First-principles data

transition-state theory on optB88-vdW//r²SCAN+rVV10 gives the reaction Ru(tmm)(CO)3 → Ru(tmm)(CO)2* + CO* (Ru(tmm)(CO)3 = tricarbonyl(trimethylenemethane)ruthenium) at a full inhibitor layer of aniline (bound by aniline → C6H6N* + ½ H2; 3.5 per nm²) on (110)-oriented W with a (2×1) superstructure of O in threefold hollows (one O per two surface W atoms) (lateral cell area 1.70 nm², under 10 Pa of gas) (remark: not checked against measurements; from a constrained structure, not a true saddle; the final products' energy is unknown; with estimated vibrations) a log10 of the net rate per site in s⁻¹, ignoring competing reactions (150 °C) of -42.0, a log10 of the net rate per site in s⁻¹, ignoring competing reactions (250 °C) of -34.5 and a log10 of the net rate per site in s⁻¹, ignoring competing reactions (350 °C) of -29.4.

transition-state theory on optB88-vdW//r²SCAN+rVV10 gives the reaction [C8H17S]* + Ru(tmm)(CO)3 → [C8H17S]Ru(tmm)(CO)2* + CO (Ru(tmm)(CO)3 = tricarbonyl(trimethylenemethane)ruthenium) at a full inhibitor layer of 1-octanethiol (bound by OctSH → C8H17S* + ½ H2; 6.1 per nm²) on clean Cu(111) (lateral cell area 1.48 nm², under 10 Pa of gas) (remark: not checked against measurements; from a constrained structure, not a true saddle; the final products' energy is unknown; with estimated vibrations) a log10 of the net rate per site in s⁻¹, ignoring competing reactions (150 °C) of -108.6, a log10 of the net rate per site in s⁻¹, ignoring competing reactions (250 °C) of -88.1 and a log10 of the net rate per site in s⁻¹, ignoring competing reactions (350 °C) of -74.1.